crystal; space group; functional; electron effective mass [m_e]
Li(H₂S)(SH); C2/m; r2SCAN+rVV10; 0.66
K₃CuTe₂; R3̄c; r2SCAN+rVV10; 0.35
AgCrTiSe4; Ima2; r²SCAN; 0.96
SrYAuSe₂S; Cmcm; r²SCAN; 0.37
C₃H₁₂NNaO₈P₂; P1̄; r2SCAN+rVV10; 1.40
Cs₂HfBr₄Cl₂; C2/m; r2SCAN+rVV10; 2.30
C₁₁H₁₄ClNO; P1̄; r2SCAN+rVV10; 4.00
Sr2GdOsO6; C2/m; r²SCAN; 0.80
K₃Ca₃IO₈; R3̄m; r²SCAN; 0.57
Zn₄SeS₃; R3m; r²SCAN; 0.19
C6H3O2NCl2; P-1; r2SCAN+rVV10; 5.80
MgNi₂O₄; I4₁/amd; r2SCAN+U; 1.30
LaAlV₂O₈; P3̄m1; r²SCAN; 6.40
V₂OF₄; C2/c; r2SCAN+U; 19.00
Sr₅Sb₂OS; P4/mmm; r2SCAN+rVV10; 0.29
HgCd₂O₃; R3̄m; r²SCAN; 0.20
clinoatacamite Cu₂(OH)₃Cl; -; r²SCAN; 25.00
NaTl₂AgF₆; R3; r²SCAN; 1.20
K₂HfSeS₂; Cmcm; r2SCAN+rVV10; 0.67
Cd4ZnS5; R3m; r²SCAN; 0.17
C₉H₁₂Br₂CuN₄O₃; P1̄; r2SCAN+rVV10; 42.00
orthorhombic BaBr₂; -; r2SCAN+rVV10; 0.66
K₂TeF₆; P31c; r²SCAN; 1.50
Sr2YCu2FeO7; Ima2; r2SCAN+U; 1.10